Relaxed structures from a DFT study of a free-standing 1.1 nm thick (110) film of Os2Al3 (I4/mmm); 5 atomic layers

They can include metastable forms, forms that only their symmetry keeps from distorting, and reference structures, such as a clean host or a free molecule. Many lattices were held, and may come from another functional.

A film (15 Al and 10 Os atoms), relaxed in PBEsol:
25
Lattice="4.3928 0 0 2.1964 7.0801 0 0 0 23.8" pbc="T T F"
Al 4.393 2.793 7.366
Al 2.196 4.287 7.366
Al 0 0 7.555
Os 2.196 1.41 7.615
Os 4.393 5.67 7.615
Os 4.393 1.549 9.719
Al 2.196 2.799 9.678
Al 4.393 4.281 9.678
Os 2.196 5.531 9.719
Al 2.196 0 9.783
Al 0 0 11.9
Os 2.196 1.528 11.9
Al 4.393 2.789 11.9
Al 2.196 4.291 11.9
Os 4.393 5.552 11.9
Al 2.196 0 14.017
Os 4.393 1.549 14.081
Al 2.196 2.799 14.122
Al 4.393 4.281 14.122
Os 2.196 5.531 14.081
Al 0 0 16.245
Os 2.196 1.41 16.185
Os 4.393 5.67 16.185
Al 4.393 2.793 16.434
Al 2.196 4.287 16.434

A film (15 Al and 10 Os atoms), relaxed in r2SCAN:
25
Lattice="4.3928 0 0 2.1964 7.0801 0 0 0 23.8" pbc="T T F"
Al 4.393 2.807 7.389
Al 2.196 4.274 7.389
Al 0 0 7.586
Os 2.196 1.441 7.582
Os 4.393 5.639 7.582
Os 4.393 1.552 9.718
Al 2.196 2.79 9.679
Al 4.393 4.29 9.679
Os 2.196 5.528 9.718
Al 2.196 0 9.755
Al 0 0 11.9
Os 2.196 1.531 11.9
Al 4.393 2.787 11.9
Al 2.196 4.293 11.9
Os 4.393 5.549 11.9
Al 2.196 0 14.045
Os 4.393 1.552 14.082
Al 2.196 2.79 14.121
Al 4.393 4.29 14.121
Os 2.196 5.528 14.082
Al 0 0 16.214
Os 2.196 1.441 16.218
Os 4.393 5.639 16.218
Al 4.393 2.807 16.411
Al 2.196 4.274 16.411
